Calculations on a Ga atom (bonded to 4 O; 3.80 Å from the defect) at an O vacancy holding one H (charge +1; as H on metal; the missing O was bonded to 3 In; nearest metals In at 2.1 Å, In at 2.1 Å, In at 2.2 Å, Zn at 2.9 Å and Ga at 3.4 Å) in amorphous InGaZnO4 (cooled at 3 K/ps) with r²SCAN (remark: not checked against measurements; a learned potential made the glass; without the cell's charged background, about 0.2 eV higher per unit of positive charge; with the core hole its sign may differ) yield an initial-state Ga 1s binding-energy shift (relative to its element's mean in the defect-free film) of -0.01 eV and an initial-state Ga 1s binding-energy shift (relative to the same atom without the defect) of 0.17 eV.